Calculated properties

| compound | space group | experiment | functional | result |
|---|---|---|---|---|
| Na₃MoO₃N | Pmn2₁ | - | r²SCAN | stiffness matrix element C44 16.8 GPa; stiffness matrix element C55 23.5 GPa; stiffness matrix element C66 17.5 GPa |
| BaGa₂As₂O₇ | R32 | - | r²SCAN | stiffness matrix element C11 124 GPa; stiffness matrix element C12 64.2 GPa; stiffness matrix element C13 39.2 GPa; stiffness matrix element C33 83.9 GPa; stiffness matrix element C44 11.6 GPa; stiffness matrix element C14 5.6 GPa |
| ZnTa₂O₆ | Imm2 | - | r²SCAN | stiffness matrix element C44 80.0 GPa; stiffness matrix element C55 76.7 GPa; stiffness matrix element C66 34.4 GPa |
| Rb₄Al₂S₅ | Pna2₁ | - | r2SCAN+rVV10 and r2SCAN | stiffness matrix element C44 10.0 GPa; stiffness matrix element C55 10.6 GPa; stiffness matrix element C66 14.3 GPa |
| cubic GaP | - | C11 = 140.5 GPa (zinc blende, 300 K), C12 = 62.53 GPa (single crystal, 300 K), C44 = 70.33 GPa (single crystal, 300 K) | r²SCAN | stiffness matrix element C11 143 GPa; stiffness matrix element C12 60.9 GPa; stiffness matrix element C44 73.2 GPa |
| Zr2RuPtBi2 | I-42d | - | r²SCAN | stiffness matrix element C11 212 GPa; stiffness matrix element C12 96.6 GPa; stiffness matrix element C13 95.7 GPa; stiffness matrix element C33 214 GPa; stiffness matrix element C44 54.6 GPa; stiffness matrix element C66 52.2 GPa |
| CaMgIn4S8 | R3m | - | r²SCAN | stiffness matrix element C11 101 GPa; stiffness matrix element C12 57.1 GPa; stiffness matrix element C13 47.7 GPa; stiffness matrix element C33 96.7 GPa; stiffness matrix element C44 14.6 GPa; stiffness matrix element C14 10.2 GPa |
| γ-MnS | P6₃mc | - | r2SCAN and HSE06 | stiffness matrix element C11 82.4 GPa; stiffness matrix element C12 47.6 GPa; stiffness matrix element C13 46.0 GPa; stiffness matrix element C33 98.6 GPa; stiffness matrix element C44 15.3 GPa |
| Li₆AsS₅I | Cc | - | r²SCAN | stiffness matrix element C11 47.7 GPa; stiffness matrix element C12 17.0 GPa; stiffness matrix element C13 17.5 GPa; stiffness matrix element C22 50.2 GPa; stiffness matrix element C23 15.4 GPa; stiffness matrix element C33 50.5 GPa |
| SrCaMgBi₂ | Cmc2₁ | - | r2SCAN+rVV10 and r2SCAN | stiffness matrix element C11 82.6 GPa; stiffness matrix element C12 30.3 GPa; stiffness matrix element C13 21.7 GPa; stiffness matrix element C22 64.8 GPa; stiffness matrix element C23 14.6 GPa; stiffness matrix element C33 47.9 GPa |
| ZnFeSnF6 | C2 | - | r2SCAN+U and HSE06 | stiffness matrix element C44 24.2 GPa; stiffness matrix element C55 28.8 GPa; stiffness matrix element C66 20.5 GPa; stiffness matrix element C15 -11.5 GPa; stiffness matrix element C25 4.1 GPa; stiffness matrix element C35 -1.8 GPa |
| Ag₂BeGeS₄ | I4̄ | - | r²SCAN | stiffness matrix element C16 -0.2 GPa |
| CdZnTe₂ | Cm | - | r2SCAN+rVV10 and r2SCAN | stiffness matrix element C11 80.2 GPa; stiffness matrix element C12 27.5 GPa; stiffness matrix element C13 34.1 GPa; stiffness matrix element C22 74.9 GPa; stiffness matrix element C23 37.1 GPa; stiffness matrix element C33 72.5 GPa |
| CrSnRuO₆ | P4₂nm | - | PBEsol+U | stiffness matrix element C11 249 GPa; stiffness matrix element C12 199 GPa; stiffness matrix element C13 152 GPa; stiffness matrix element C33 435 GPa; stiffness matrix element C44 102 GPa; stiffness matrix element C66 202 GPa |
| defect chalcopyrite CdIn₂Te₄ | - | - | r2SCAN+rVV10 and r2SCAN | stiffness matrix element C11 39.6 GPa; stiffness matrix element C12 21.5 GPa; stiffness matrix element C13 23.5 GPa; stiffness matrix element C33 41.6 GPa; stiffness matrix element C44 21.3 GPa; stiffness matrix element C66 20.6 GPa |
| Co4SnSe8 | F-43m | - | r²SCAN | stiffness matrix element C11 94.1 GPa; stiffness matrix element C12 54.6 GPa; stiffness matrix element C44 43.0 GPa |